{"formula": "MgZnO2 (Pmc21) with Nb on 12.5% of the Mg sites (2.6×10²¹ cm⁻³)", "case": "ordered alloy, periodic array of neutral dopants, at the undoped r2SCAN lattice, no spin-orbit coupling", "xc": "HSE06 on r²SCAN geometries", "remark": "not checked against measurements", "calculated ε̄_d(maj) − EV of the in-gap Nb d level, majority spin [eV]": 3.53, "calculated onset of the majority-spin Nb d-derived gap states above the VBM [eV]": 3.50, "calculated top of the majority-spin-channel Nb d defect band in the gap, referenced to the VBM [eV]": 3.57, "percent occupancy of the majority-spin Nb d level in the forbidden gap [%]": 100, "localisation on the Nb atom of the majority-spin in-gap Nb d band [%]": 80}
{"formula": "pristine GaN(101̄0)", "case": "F atom (bonded to Xe) of intact adsorbed XeF2, at a coverage of 1.01/nm²", "xc": "r²SCAN on r²SCAN+rVV10 geometries", "remark": "at best metastable, as a reacted form is lower", "ground-state QTAIM charge of F [e]": -0.55}
{"formula": "Ge(111) with every top Ge atom bearing a single H", "case": "etch step (*Ge)2GeI2 → the surface without it + GeI2(g) (GeI2 leaving; once the site has reacted with 1 HI), 1.25 nm² surface cell", "xc": "HSE06-D3(BJ)//r²SCAN+rVV10", "remark": "r2SCAN+rVV10 missed its lab check on barriers; the saddle may be that of another motion", "kinetic barrier [eV]": 1.57, "overall activation energy with desorption included, taken as the largest climb from any state to a later one [eV]": 2.55}
{"formula": "alpha-Al₂O₃", "case": "F-Ga pair (FO–GaAl), lowest-energy configuration for each charge state", "xc": "HSE06", "remark": "not checked against measurements", "formation energy change ΔE_form at the VBM for defect charge -1 and a -1.5% hydrostatic change in cell volume [meV]": 343, "formation energy change ΔE_form at the VBM for defect charge -1 and a +1.5% hydrostatic change in cell volume [meV]": -346, "E_form(ε_biax = -2%) − E_form(ε_biax = 0), (001) plane, q = -1, EF = EV [meV]": 693, "E_form(ε_biax = +2%) − E_form(ε_biax = 0), (001) plane, q = -1, EF = EV [meV]": -1020, "formation enthalpy change of the defect in charge state -1 with uniaxial loading along [100] to -1% strain, preferred orientation, Fermi energy at the valence-band edge [meV]": 122, "formation enthalpy change of the defect in charge state -1 with uniaxial loading along [100] to +1% strain, preferred orientation, Fermi energy at the valence-band edge [meV]": -194}
{"formula": "InGaZnO₄ quenched into the amorphous state at 3 K ps⁻¹", "case": "O atom (bonded to 2 In and 1 Ga; 3.73 Å from the defect) at an O vacancy (charge +2; the missing O was bonded to 1 Ga and 2 Zn; nearest metals Zn at 2.2 Å, Ga at 2.7 Å, Zn at 2.8 Å, Zn at 3.0 Å and Ga at 3.5 Å)", "xc": "LAK on r²SCAN geometries", "remark": "such values missed their lab check; a learned potential made the glass; includes a lasting rearrangement of the glass", "¹⁷O NMR quadrupolar coupling parameter C_Q [MHz]": 4.02}
{"formula": "(001) surface of SnF₄", "case": "reaction Sn(THF)* + THF(g) → Sn(THF)2* at a top Sn atom (originally bonded to 6 F), 1.65 nm² surface cell", "xc": "rev-vdW-DF2//r²SCAN+rVV10", "remark": "not checked against measurements; a state may be metastable", "reaction energy of the ligand's uptake [eV]": -0.22}
{"formula": "a 5-atom Co cluster on TiN(111), with a full layer of O in the places of the next N, and H on one O in three", "case": "lowest flat-lying form", "xc": "r²SCAN+rVV10", "remark": "an idealized termination; the flat form isn't level", "shortest Co-Co bond length in the cluster [angstrom]": 2.21, "min. distance to a surface oxygen atom [angstrom]": 1.90, "cluster net charge from Bader analysis [e]": 1.20, "μ_spin(cluster), Hirshfeld [Bohr magnetons]": 11.0, "adhesion energy relative to the free cluster frozen in its supported geometry (positive = bound) [eV]": 4.39}
{"formula": "amorphous MgSiO₃ with one added Rh atom", "case": "charge state 0, averaged over cells", "xc": "DD-PBE0 on r²SCAN geometries", "remark": "not checked against measurements; a learned potential made the glass", "effective migration barrier over 10 Å, measured from the lowest site [eV]": 1.93}
{"formula": "reaction MoCp(CO)2(NO)* → MoCp(CO)(NO)* + CO* on Mo(321) precovered with 10.8 O per nm²", "case": "surface cell area 1.67 nm²", "xc": "rev-vdW-DF2", "remark": "this method missed its lab check on clean surfaces' barriers", "intrinsic activation energy of the surface step, from the adsorbed reactant [eV]": 0.89, "ETS relative to the gas-phase reactant [eV]": -2.23, "ΔEa,app (covered − clean), with gas-phase reference states [eV]": 3.59}
{"formula": "Rh", "sg": "Fm3̄m", "case": "isolated 1.21 nm thick (110) slab, slab of 9 atomic layers, ordered F adlayer (9.8 atoms/nm²) on the top surface, 300 K, transport along [11̄0]", "xc": "RPBE on rescaled r²SCAN geometries", "remark": "not checked against measurements; functionals differ widely on its moments", "G_ball/W [G₀/nm]": 23.0, "ballistic conductance normalised to cross-sectional area [×10¹⁵ S/m²]": 1.45, "conductance per unit cross section relative to bulk in the ballistic limit": 0.643, "fraction of bulk conductivity at the same constant scattering time": 0.445, "ballistic conductance relative to the clean film along the same crystal direction": 0.867}
{"formula": "first transition state in the aqueous cleavage of the Ge-O bond of Ge(OH)3-OSiH3 (a cluster model of SiGe's oxide) by H3PO4", "case": "4 further explicit waters, etchant at 1 mol/L, associative path; at this point: Ge-O forms", "xc": "B3LYP-D4/C-PCM", "Ge(central)–O(leaving) bond length [angstrom]": 1.782, "modulus of the imaginary frequency ωi [cm-1]": 61, "incipient Ge–O bond length [angstrom]": 2.603, "angle between the forming bond and the leaving-group bond [deg]": 172}
{"formula": "hydroxylated m-HfO₂(001) with 7.6 bridging OH per nm²", "case": "reaction O-H* + O-Ti(OiPr)3* → (O)2Ti(OiPr)2* + iPrOH (later ligand exchange; following O-H* + Ti(OiPr)4 → O-Ti(OiPr)3* + iPrOH; the grafted Ti is bonded to two O and one OH of the surface), 1.06 nm² supercell", "xc": "r²SCAN+rVV10", "remark": "not checked against measurements", "energy of reaction including desorption of the gaseous product [eV]": 1.72, "energy of reaction to the separated products at the best site found [eV]": 1.11, "reaction energy to the bound products, pre-desorption [eV]": 0.24, "ΔE_des (gaseous product) [eV]": 1.48}
{"formula": "amorphous In-Ga-Zn oxide (In:Ga:Zn = 3:2:1)", "case": "O atom (bonded to 3 In; 3.24 Å from the defect) at interstitial H (charge -1; as a hydroxyl; nearest metals Ga at 2.6 Å, Ga at 2.6 Å, In at 2.6 Å, Ga at 2.6 Å and In at 2.7 Å)", "xc": "r2SCAN", "remark": "such values missed their lab check; a learned potential made the glass; it may ionize in a larger cell; metals trap two of the electrons, and in HSE06 such forms are almost never as stable as charge +1", "¹⁷O NMR quadrupolar coupling parameter C_Q [MHz]": 4.27, "asymmetry parameter η of the electric field gradient tensor": 0.62}
{"formula": "W(110), with half a layer of O in threefold hollows (2×1)", "case": "reaction NH3 → NH2* + H* (dissociative adsorption), 1.13 nm² cell", "xc": "r²SCAN+rVV10", "TS bond length of the H–N bond that is cleaved [angstrom]": 1.35, "lower bound on the imaginary vibrational wavenumber of the transition state [cm-1]": 1393}
{"formula": "O vacancy with one H inside, in amorphous InSiO (cation ratio In:Si = 14:1)", "xc": "r2SCAN", "remark": "a learned potential made the glass; not checked against measurements; in r2SCAN it would probably ionise first at some sites", "SD over sites of the lowest one-hop barrier from H on a metal to a hydroxyl, charge state +1 [eV]": 0.24, "lowest single-hop barrier, standard deviation over sites (q = +1, H moves among the metals) [eV]": 0.25}
{"formula": "MoO₂I* → MoO₂* + I* on the Si-terminated Mo₅Si₃(110) surface", "xc": "harmonic transition-state theory on r²SCAN+rVV10//rev-vdW-DF2", "remark": "the same calculation in rev-vdW-DF2 missed its lab check on barriers; an earlier saddle may be higher; no saddle, and the path may rise further", "lg(k_fwd/s⁻¹) at 200 °C": 9.1, "lg(k_fwd/s⁻¹) at 300 °C": 9.8, "lg(k_fwd/s⁻¹) at 400 °C": 10.3, "log₁₀(k_−1/s⁻¹), reverse step, per site with θ = 1 for each reacting adsorbate, T = 300 °C": 10.3}
{"formula": "the reaction Ir(EtCp)(cod)* + O* → Ir(EtCp)* + cyclo[CH(O)CH2CH2CHCHCH2CH2CH]* on Ir(100)", "case": "cod: 1,5-cyclooctadiene", "xc": "harmonic transition-state theory on r²SCAN+rVV10//rev-vdW-DF2", "remark": "the same calculation in rev-vdW-DF2 missed its lab check on barriers; the path may rise further; only an estimate, as no saddle converged", "base-10 logarithm of the per-site forward rate constant in s⁻¹ at 200 °C and unit coverages": 4.5, "base-10 logarithm of the per-site forward rate constant in s⁻¹ at 300 °C and unit coverages": 5.8, "base-10 logarithm of the per-site forward rate constant in s⁻¹ at 400 °C and unit coverages": 6.8, "log₁₀(k_−1/s⁻¹), reverse step, per site with θ = 1 for each reacting adsorbate, T = 300 °C": -23.6}
{"formula": "indium gallium oxide (amorphous, 1 In per 5 Ga)", "case": "O atom (bonded to 1 In and 2 Ga; 3.62 Å from the defect) at interstitial H (charge -1; as H on metal; nearest metals In at 1.8 Å, In at 2.0 Å, Ga at 2.8 Å, Ga at 2.8 Å and In at 3.2 Å)", "xc": "r2SCAN", "remark": "not checked against measurements; a learned potential made the glass; usually not the lowest form at this charge; includes a lasting rearrangement of the glass; without the cell's charged background, about 0.2 eV higher per unit of positive charge; with the core hole its sign may differ", "O 1s binding energy shift without final-state effects, relative to the O average in the defect-free film [eV]": 0.32, "O 1s binding energy shift without final-state effects, relative to the same atom in the absence of the defect [eV]": 0.03}
{"formula": "Si(110) surface covered with SiO₂", "case": "Si dangling bond (backed by three Si, a centre of the Pb family) near the interface, 0.9 Å into the Si from interface 1, total charge 0, reaction: Si• + HF → Si-F + H", "xc": "HSE06", "remark": "one path at one site in one model; not checked against measurements", "reaction energy for infinitely separated reactants and products [eV]": 0.33}
{"formula": "diffusion of the pair of substitutional B and a vacancy on Si sites along the Σ5 (310)[001] symmetric tilt grain boundary in fluorite NiSi2", "xc": "RPBE", "remark": "not checked against measurements; a lower path may exist", "[001] migration barrier [eV]": 1.59}
{"formula": "the reaction Ru(tmm)(CO)3* → Ru(tmm)(CO)2* + CO* on Al-terminated RuAl(100) precovered with 5.0 C2H5 per nm²", "case": "1.61 nm² cell, tmm: trimethylenemethane", "xc": "RPBE//rev-vdW-DF2", "remark": "DFT didn't follow the whole path; the reactant is unbound in this method, so this means little", "intrinsic activation energy of the surface step, from the adsorbed reactant [eV]": 4.51}
{"formula": "PtAl", "sg": "P213", "case": "free-standing 1.22 nm thick (100) film, 10 atomic layers, both faces Al/Pt-terminated and cut 0.92 Å above the next Al/Pt layer, with 4.2 O atoms/nm² adsorbed in an ordered layer on the top face", "xc": "r2SCAN", "O height above the topmost atom of the film [angstrom]": 0.80, "d_min(O_ads–Al) [angstrom]": 1.78, "d_min(O_ads–Pt) [angstrom]": 2.15}
{"formula": "H-terminated Si(110) (apart from the reaction site)", "case": "band of the Si-H stretch of SiH3 bonded to Si (2 modes per cell) at the reacting site after the step Si2H6(g) → Si2H5* + H* (at two bonded surface atoms (bare Si and bare Ge)), cell area 1.3 nm²", "xc": "rev-vdW-DF2", "remark": "the product may have lower forms", "mean bond length ⟨r⟩ of the stretching bonds [angstrom]": 1.497}
{"formula": "an extra Ni atom in amorphous ZrO2", "case": "charge +3, Fermi level at mid-gap, mean over cells' lowest sites", "xc": "PBEsol on r²SCAN geometries", "remark": "not checked against measurements; a learned potential made the glass", "E_sol vs. bulk Ni [eV]": 1.84, "solution energy referenced to the isolated Ni atom [eV]": -3.62}